{"formula": "CN3Nb3Ti", "sg": "P3m1", "case": "+1.6% (0001) biaxial strain", "xc": "DFT-LDA", "density of states N(E) averaged over approximately EF ± 0.2 eV [states/eV per atom]": 0.434}
{"formula": "La4Rh4InPb", "sg": "C2/m", "xc": "r2SCAN meta-GGA", "density of states N(E) averaged over approximately EF ± 0.2 eV [states/eV per atom]": 0.662}